DFT results

Formula & Symmetry & Functional & Remark & Energy of mixing from PtGeS2Se and PdGeS2Se in the C2/m structure [meV/atom] \\
\hline
PdPtGe2S4Se2 & Cm & r²SCAN & doubtful: it includes the strain energy of another functional's geometry & -0.694 \\